Calculated properties

When B₅N₃PAs in Imm2 (under biaxial strain of +3% in the (100) plane) is calculated with mBEEF, the energy relative to the unstrained cell is 26.97 meV/atom and the mean in-plane stress, positive in tension is 17.05 GPa.
When Cd₄HgSSe₄ in R3m (under biaxial strain of -0.8% in the (0001) plane) is calculated with PBEsol, the volume is 27.3 Å³ per atom.
We ran HISS on CdPbP₂ in I4̄2d and found that its calculated band gap is 0.36 eV.
When InSbS₄ in P2/m (under uniaxial strain of -1.5% in the [010] direction, other dimensions fixed) is calculated with MACE-MPA-0+D3(BJ) (machine-learned potential) (remark: doubtful: it relaxed to a cell whose proportions differ from the given one's by over 8%), the lowest optical phonon at the zone centre (negative if imaginary) is 75.80 cm⁻¹.
When Na₂PbGeBr₆ in R3 (P = 3 GPa) is calculated with SevenNet-l3i5 (machine-learned potential), the volume is 29.0 Å³ per atom.
When CaNiOS in Cmc2₁ is calculated with PBEsol, the calculated band gap is 0.00 eV.
We ran LDA on Sn₄Si₃GeSe₁₂ in P1 (remark: doubtful: it includes the strain energy of another functional's geometry) and found that its formation energy is -0.36 eV per atom.
When Mn₂NiPt₉ in P3̄m1 is calculated with HSE06, the net magnetic moment is 1.03 μB per atom.
We ran AM05 on tantalum monosulfide in R3̄m and found that its volume is 15.1 Å³ per atom.
When GeC₇ in P4̄3m is calculated with HSE06+BSE, the refractive index at 589 nm with excitons is 2.556.
We ran SevenNet-0 (machine-learned potential) on CrB-type calcium monosilicide (under uniaxial strain of -3% in the [100] direction, other dimensions fixed) and found that its lowest optical phonon at the zone centre (negative if imaginary) is 130.5 cm⁻¹.
We ran r2SCAN+D3(BJ)-ATM on K₂NaBi in P6₃/mmc (under biaxial strain of -3% in the (0001) plane) and found that its energy relative to the unstrained cell is 9.007 meV/atom and its mean in-plane stress, positive in tension is -1.324 GPa.
When MgPt6Sn in P4/mmm is calculated with PBEsol (remark: without LO-TO splitting), the highest zone-center phonon frequency is 297 cm⁻¹.
When TiGaSi in Cmcm (at 9 GPa) is calculated with HSE06, the lowest optical phonon at the zone centre (negative if imaginary) is 124.4 cm⁻¹.
When W₃S₂Se₄ in P3m1 is calculated with LDA (remark: doubtful: it includes the strain energy of another functional's geometry), the formation energy is -0.47 eV per atom.
We ran r²SCAN on calcia (under biaxial strain of -2% in the (110) plane) and found that its density is 3.445 g/cm³, its mean distance to the nearest neighbour is 2.357 Å, its shortest distance from O to its first shell of neighbours is 2.357 Å, its longest distance from O to its first shell of neighbours is 2.395 Å and its strain normal to the (110) plane is 1.204 %. Measurements on unstrained CaO (lime, cubic, Fm-3m) find a density of 3.4 g/cm³.